[r²SCAN] diamond cubic Si in Fd-3m, interstitial vanadium (V, which isn't a vacancy) (remark: this charge state isn't settled): V–Si nearest-neighbour bond length for charge 0 = 2.36 angstrom
[HSE06] zinc-blende GeSi in F-43m, vanadium (V, which isn't a vacancy) on Ge's site (remark: this charge state isn't settled): V–Si nearest-neighbour bond length for charge +1 = 2.46 angstrom, V off-site displacement, q = +1 = 0.46 angstrom, V–Si nearest-neighbour bond length for charge -1 = 2.41 angstrom, V off-site displacement, q = -1 = 0.12 angstrom